Calculated properties

When the reaction Mo(NtBu)2(NMe2)2 → Mo(NtBu)2(NMe2)* + NMe2* (Mo(NtBu)2(NMe2)2 = bis(tert-butylimido)bis(dimethylamido)molybdenum) at a full inhibitor layer of 3-hexyne (bound by hexyne → C6H9* + ½ H2; 3.4 per nm²) on clean tungsten (110) surface (supercell area 1.48 nm², p$_{gas}$ = 10 Pa) is calculated with transition-state theory on optB88-vdW//r2SCAN+rVV10 (remark: not checked against measurements; a higher saddle may lie on the way; a product has no bond to the surface, and might desorb; its electronic state is in doubt; the product can fall back, so it assumes a further step that takes 1 s; with estimated vibrations), the log10(r$_{net}$ / s⁻¹) per site at 150 °C, competing reactions neglected is -46.6, the log10(r$_{net}$ / s⁻¹) per site at 250 °C, competing reactions neglected is -41.5 and the log10(r$_{net}$ / s⁻¹) per site at 350 °C, competing reactions neglected is -38.0.

When WF$_{6}$/Ru(0001), clean surface (molecularly adsorbed at 0.99 per nm²) is calculated with rev-vdW-DF2, the d$_{min}$(W_ads-Ru_surf) is 2.44 Å.

We ran rev-vdW-DF2 on r2SCAN+rVV10 geometries on the reaction Si-O + HF → Si-F + H-O of one molecule with one Si-O bond in non-crystalline SiOCN with 11 atom % H (represented by Si$_{40}$O$_{40}$N$_{18}$C$_{10}$H$_{14}$) (search over bonds of this kind, lowest result) (remark: the same calculation in r2SCAN+rVV10 missed its lab check on reaction energies; the glass is a bond-switching model) and found that its energy of reaction from the separated gas molecule and glass, negative when energetically favored is -1.24 eV.

When the reaction O-[C3H9Si]* + HfCl4 → O-HfCl3* + [C3H9Si]Cl at a full inhibitor layer of (dimethylamino)trimethylsilane (bound by SiMe3(NMe2) + H* → SiC3H9* + C2H7N; 3.4 per nm²) on amorphous InGaZnO4 with 6.9 OH per nm² (1.16 nm² cell, gas at 10 Pa) is calculated with transition-state theory on HSE06-D3(BJ)//r2SCAN+rVV10 (remark: not checked against measurements; one patch of a glass that a learned potential made; the slab has a lower form; with estimated vibrations), the log10(r$_{net}$ / s⁻¹) per site at 150 °C, competing reactions neglected is -19.5, the log10(r$_{net}$ / s⁻¹) per site at 250 °C, competing reactions neglected is -16.2 and the log10(r$_{net}$ / s⁻¹) per site at 350 °C, competing reactions neglected is -13.9.

We ran RPBE on an O vacancy near the interface of amorphous SiO2 on amorphous InGaZnO4 (model 2) (1.8 Å into the amorphous SiO2 from interface 2, total charge 0, reaction: the O vacancy + H2 → 2 H on its cations) (remark: one path at one site in one model; not checked against measurements) and found that its initial-state energy, E$_{IS}$, with the lone neutral site and H$_{2}$ in the gas phase as the energy zero is 0.22 eV, its transition-state energy relative to the isolated neutral site and gas-phase H$_{2}$ is 2.18 eV and its final-state energy relative to the isolated neutral site and gas-phase H$_{2}$ is 0.61 eV.

When Si (Fd-3m) with As on 0.781% of the Si sites (3.9×10²⁰ cm⁻³) (periodic array of neutral dopants, at the undoped r2SCAN lattice, no spin-orbit coupling) is calculated with HSE06 on r2SCAN geometries (remark: not checked against measurements), the v$_{doped}$/v$_{undoped}$ (band velocity at the Fermi surface, supercell folding corrected) is 0.99, the spectral weight of the unfolded band at the Fermi surface is 90 %, the As contribution to the band at the Fermi level is 3.6 % and the percentage contribution of the replaced atom to the undoped band at the Fermi level is 0.8 %.

We ran r2SCAN meta-GGA on Ir substituting for Cu at the unstable stacking fault for 1/2[1-10] slip on (110) in Cu (Fm-3m, #225) and found that its net atomic charge of Ir from Bader analysis, site nearest the fault plane is -0.63 e, its shortest interatomic distance from Ir at the site adjacent to the fault plane (closest site) is 2.407 Å, its Bader charge of Ir far from the fault is -0.68 e, its shortest interatomic distance to Ir at a site far from the fault is 2.56 Å and its relaxation volume Ω$_{rel}$ in the bulk-like region distant from the fault is 3.7 Å3.

We ran RPBE-D3(0) on r2SCAN+rVV10 geometries on one F atom on free-standing pristine monolayer h-BN (where it lands) and found that its total magnetic moment μ$_{tot}$ (spin contribution) is 1 μB.

We ran r2SCAN + spin-orbit coupling on Lu$_{4}$Rh$_{7}$Ge$_{6}$ (Im-3m, #229) (r2SCAN lattice parameters and atomic positions) and found that its G/A (ballistic) across (001) is 0.308 ×10¹⁵ S/m², its G/A (ballistic) across (110) is 0.324 ×10¹⁵ S/m² and its G/A (ballistic) across (111) is 0.327 ×10¹⁵ S/m².

We ran r2SCAN on HSE06 geometries on a vacancy of O next to a vacancy of O in α-Al2O3 (R-3c) (charge +1, spin 1/2, about Ci symmetry) and found that its combined contribution of all aluminum atoms to the net spin magnetisation is 0.70 electrons and its combined contribution of all oxygen atoms to the net spin magnetisation is 0.30 electrons.

When a Zn atom (bonded to 5 O at 2.01 to 2.18 Å) in amorphous In-Ga-Zn oxide (In:Ga:Zn = 3:2:1) (defect-free, quenched sample 2) is calculated with LAK on r2SCAN geometries (remark: such values missed their lab check; a learned potential made the glass), the C_Q(⁶⁷Zn) is 17.6 MHz.

We ran HSE06 hybrid DFT on monoclinic Ni₃ZnB₂ (C2/m) (structure optimized with r2SCAN, axes chosen so that a > c > b) and found that its Fermi velocity averaged over the Fermi surface is 5.83 ×10⁵ m/s.